Computed values

* AlGa3P4S12Se4 (space group P1): HSE06 (remark: doubtful: it includes the strain energy of another functional's geometry) energy relative to the composition-weighted average of AlPS3Se and GaPS3Se in their P1 forms 0.036 meV/atom